r2SCAN+rVV10 gives a free-standing (-101) film of 8 cation layers cut from monoclinic (P21/c) HfO2 (with 3 NH3 taken up on each face per 35 Å² cell) (remark: not checked against measurements; some molecules are loosely bound and turn easily; sensitive to the arrangement of H) an average cation–OH bond length for OH coordinated to 1 cation on the lower-vacuum-level face of 2.13 Å and an average Bader charge q(OH) at sites with 1 nearest-neighbour cation on the face of lower vacuum level of -0.72 e.